Simulation summary

* niobium boride (Nb₃B₂) in P4/mbm, #127, Ge substitutional on Nb (GeNb) (6-fold site), 1 in 18: r2SCAN meta-GGA a 6.201 Å, unit-cell parameter c 3.304 Å, mean dopant–neighbour distance over the 6 closest atoms 2.499 Å, per-atom volume change ΔV/V0 0.053 %
* LaFI2 in P63/mmc, sheet, 2 layers: r2SCAN+D3(BJ) conduction band minimum below the vacuum level 3.7 eV
* Mo-Al compound MoAl₅ in R-3c, #167, Ag substitutional on Mo (AgMo), 12.5% Ag: OFR2 near-Fermi-level density of states (DOS, window half-width ≈ 0.4 eV) 0.314 states/eV per atom
* Nb₂Li₂Se₃S(11-20) in P3m1, #156, 8.6 Å film: DFT (PBEsol) specific surface energy 1.5 J m⁻²